Simulation summary

[rev-vdW-DF2] ZrTiSe2S2 (P2/m), biaxially strained by +0.75% in the (100) plane: theoretical Eg = 0.00 eV
[DFT-HSE06] Y3PdNiCuAl3 (P-6): theoretical Eg = 0.00 eV
[PBEsol+DMFT] Nb2Ir3Co3 (P-6m2), at the lattice parameters of Mo2Ir3Co3: theoretical Eg = 0.00 eV
[rSCAN] Sr2ScTaO6 (P4/mmm), uniaxial [001] strain of +0.5%: theoretical Eg = 1.73 eV
[DFT-r2SCAN] Ta3W2Mo4 (P-3m1): theoretical Eg = 0.00 eV
[HSE12s] CuAgHgSiS4 (I-4): theoretical Eg = 1.74 eV
[DFT-HSE06] W3CrO12 (Cm): theoretical Eg = 2.28 eV
[MS2] CaZn2O3 (Immm): theoretical Eg = 1.33 eV
[DFT-HSE06] SrSn2Se3 (Immm), uniaxial [010] strain of +1.2%: theoretical Eg = 1.00 eV
[DFT-r2SCAN] ScBi3Ru2O9 (C2/m), pressure: 5 GPa: theoretical Eg = 0.00 eV
[HISS] BaCr2O5 (Pmmn), +4.5% uniaxial deformation along [001], cell otherwise fixed: theoretical Eg = 3.89 eV
[DFT-PBEsol] NbPd (P4/mmm) (remark: doubtful: the cell isn't fully relaxed): theoretical Eg = 0.00 eV
[r²SCAN+D3(BJ)+SOC] SrAuIn3 (I4mm): theoretical Eg = 0.00 eV
[DFT (LDA)] KLiTlSb (R3m) (remark: doubtful: the gap is so narrow that the bands may be crossed or inverted): theoretical Eg = 0.10 eV
[SCAN] rutile WO2, pressure: 3 GPa: theoretical Eg = 0.00 eV
[GW (G0W0 from PBEsol)] C8H10N2 (P2_1/c), pressure: 6 GPa: theoretical Eg = 8.30 eV
[LAK] Zr2Ti4GeAs2 (Amm2), pressure: 4.5 GPa: theoretical Eg = 0.00 eV
[DFT-r2SCAN] RhPtAgAl (F-43m): theoretical Eg = 0.00 eV
[DFT-r2SCAN] Re3Fe3Ga2 (Pmmm): theoretical Eg = 0.00 eV
[DFT-r2SCAN] Sr2LiAl7 (P-4m2): theoretical Eg = 0.00 eV
[DFT-HSE06] Cu2SiSe3 (Cc), biaxially strained by +2.25% in the (010) plane: theoretical Eg = 1.29 eV
[DFT-HSE06] PdAu2InBi (P3m1): theoretical Eg = 0.00 eV
[PBEsol+SOC] TiMnCo4 (F-43m): theoretical Eg = 0.00 eV
[BEEF-vdW] IrCu4Ag (P3m1), +1% uniaxial strain along [11-20]: theoretical Eg = 0.00 eV
[Hartree-Fock+SOC] KIrTe2 (P-3m1): theoretical Eg = 6.24 eV
[DFT-HSE06] BaTaNO2 (Imma): theoretical Eg = 1.38 eV [expt.: BaTaNO2 (perovskite, Pm-3m): optical gap = 1.9 eV (powder, from absorption onset wavelength, diffuse reflectance)]
[rev-vdW-DF2] RbLiSe (P4/nmm), uniaxial [100] strain of +1.2%: theoretical Eg = 2.17 eV
[HSE06+D3(BJ)] TaPt2S2Se4 (P3m1): theoretical Eg = 0.00 eV
[DFT-HSE06] CrPt4Ni3 (I4/mmm), uniaxial [001] strain of -1.2%: theoretical Eg = 0.00 eV
[DFT-PBEsol] YTi3N4 (P6_3/mmc): theoretical Eg = 0.00 eV
[HSE06+D3] CBrN (Pmmn): theoretical Eg = 6.50 eV
[DFT-r2SCAN] Au4Ag2In3 (C2/m): theoretical Eg = 0.00 eV